1. bismuth zinc titanate [#1]: r2SCAN+D4 heat of formation -1.95 eV atom⁻¹